Computed values

| Compound | Symmetry | System | Method | Remark | Result |
|---|---|---|---|---|---|
| 2H-WSe2 | - | missing W atom paired with H in an interstitial position, 2H polytype, at the measured lattice, charge -1 | r2SCAN meta-GGA | the ground state's spin is unsure | Bader charge of Se (one atom 2.3 Å from the defect's centre) -0.50 e; Bader charge of Se (mean over 3 atoms 2.4 Å from the defect's centre) -0.50 e; Bader charge of W (mean over 2 atoms 2.5 Å from the defect's centre) 1.20 e; Bader charge of Se (mean over 4 atoms 3.4 Å from the defect's centre) -0.51 e; Bader charge of W (mean over 2 atoms 3.4 Å from the defect's centre) 1.17 e; Bader charge of W (mean over 2 atoms 4.2 Å from the defect's centre) 1.17 e |
| ZnO | P63mc | Se on O's site at the I1 stacking fault on (0001), charge 0 | r2SCAN meta-GGA | - | Bader charge of Se (on the site nearest the fault plane) -0.88 e; distance from Se to its nearest atom (on the site nearest the fault plane) 2.331 Å; Bader charge of Se (far from the fault) -0.88 e; distance from Se to its nearest atom (far from the fault) 2.331 Å; relaxation volume (far from the fault) 15.4 Å³ |